- adsorbate-free Ta (110) facet, surface Ta atom (bonded to 10 Ta, and to F and W of the adsorbate; level with the adsorbate-free surface's top heavy atom) beside reacted WF6 (split into F4W (on Ta) and 2 × F (on Ta)), θ = 0.81 nm⁻²: PBEsol ΔSCF on r2SCAN+rVV10 geometries (remark: its lab check passed, but had no case like this; other products may be lower) Ta 4f7/2 BE (vs. EF, one-point calibration to experiment) 22.07 eV, Ta 4f7/2 core-level shift with respect to the substrate line 0.51 eV
- distorted, bare (100) slab of cubic TaN, surface Ta atom (bonded to 5 N, and to C of the adsorbate; 0.4 Å below the adsorbate-free surface's top heavy atom; one of 2 alike) beside reacted CF3 (split into CF2 (on Ta) and F (on Ta)), θ = 0.65 nm⁻²: r2SCAN ΔSCF on r2SCAN+rVV10 geometries (remark: its lab check passed, but had no case like this; the thin slab distorts; the surface is metastable, as it has a lower form; the slab is probably too thin, so it may be 0.4 eV off; its calibration, in a metal, may not carry over; other products may be lower) Ta 4f7/2 BE (vs. EF, one-point calibration to experiment) 23.54 eV